Computed values

compound & space group & theory & result \\
\hline
Nb$_{2}$RuTe$_{4}$ & C2/m, #12 & r²SCAN & elastic constant (C11) 160 GPa; elastic constant (C12) 55.0 GPa; elastic constant (C13) 40.7 GPa; elastic constant (C22) 144 GPa; elastic constant (C23) 60.9 GPa; elastic constant (C33) 189 GPa \\
C$_{8}$H$_{8}$N$_{2}$Br$_{2}$ & C2/m, #12 & r2SCAN+rVV10 & elastic constant (C44) 3.6 GPa; elastic constant (C55) 10.2 GPa; elastic constant (C66) 7.4 GPa; elastic constant (C15) -0.7 GPa; elastic constant (C25) 0.7 GPa; elastic constant (C35) -1.3 GPa \\